Calculated properties

Crystal	Space group	System	expt.	Theory	Remark	Result
GaAl4As4Sb	No. 44	biaxially strained by +0.75% in the (001) plane	-	DFT-PBEsol	-	orientationally averaged effective hole mass (harmonic average) 0.203 m₀; E_strained − E_unstrained 0.811 meV/atom; direction-averaged in-plane stress σ_ip (positive for tension) 0.743 GPa
wurtzite zinc telluride	-	+3% biaxial strain parallel to (11-20), zero out-of-plane strain	unstrained ZnTe (F-43m): hole mass 0.65 m_e (298 K)	DFT-r2SCAN	-	orientationally averaged effective hole mass (harmonic average) 0.263 m₀; E_strained − E_unstrained 17.20 meV/atom; direction-averaged in-plane stress σ_ip (positive for tension) 3.118 GPa
LiTaS3	No. 62	biaxially strained by +3% in the (010) plane	-	DFT-r2SCAN	-	orientationally averaged effective hole mass (harmonic average) 1.456 m₀
CsVCl6	C2/m	-	-	DFT-PBEsol	doubtful	orientationally averaged effective hole mass (harmonic average) 2.039 m₀
titanite-type CaGe2O5	No. 15	-	-	MVS	-	orientationally averaged effective hole mass (harmonic average) 2.677 m₀
Li2NbVS4	No. 187	-	-	TM	doubtful: the cell isn't fully relaxed	orientationally averaged effective hole mass (harmonic average) 0.855 m₀
AlIn2Ga2N5	No. 71	-	-	DFT-r2SCAN	doubtful	orientationally averaged effective hole mass (harmonic average) 0.551 m₀
Al6N5As	No. 146	+1% biaxial strain parallel to (0001), zero out-of-plane strain	-	DFT-r2SCAN	-	orientationally averaged effective hole mass (harmonic average) 0.829 m₀; E_strained − E_unstrained 3.018 meV/atom; direction-averaged in-plane stress σ_ip (positive for tension) 4.179 GPa